Hg5Se3Te2 (C2/m) by r²SCAN -> D_calc 9.647 g cm⁻³, average distance from each atom to its closest neighbor 2.821 Å, length of lattice vector a 13.89 Å, cell length b 4.117 Å, c lattice constant 10.27 Å, angle β between the conventional lattice vectors a and c 118.8 °
ordered CdSe0.75S0.25 (P-43m, No. 215) by r²SCAN -> D_calc 5.325 g cm⁻³, average distance from each atom to its closest neighbor 2.599 Å, length of lattice vector a 6.074 Å, mean interatomic distance between sulfur and its 4 nearest neighbouring atoms 2.567 Å, mean interatomic distance between selenium and its 4 nearest neighbouring atoms 2.652 Å
Ba2AgAs (R-3m) by r²SCAN -> D_calc 4.744 g cm⁻³, average distance from each atom to its closest neighbor 3.346 Å, length of lattice vector a 4.817 Å, c lattice constant 23.90 Å, ⟨d⟩ from the As site to its 6 NNs 3.264 Å
Ca2CuNiIn4 (Amm2, No. 38) by r²SCAN -> D_calc 6.332 g cm⁻³, average distance from each atom to its closest neighbor 2.751 Å, length of lattice vector a 7.521 Å, cell length b 4.350 Å, c lattice constant 10.61 Å, ⟨d⟩ from the Cu site to its 9 NNs 2.860 Å